We ran DFT-r2SCAN on the nearest metal to an H on metal at an O vacancy holding one H (charge +1) in amorphous InGaZnO4 (cooled at 3 K/ps) (remark: such values missed their lab check; a learned potential made the glass; some sites include a lasting rearrangement of the glass) and found that its size of the quadrupole coupling C_Q of ⁷¹Ga (highest of 10 sites where that is Ga) is 21.8 MHz and its scatter (1σ) of the size of the quadrupole coupling C_Q of ⁷¹Ga (over 10 sites where that is Ga) is 3.8 MHz.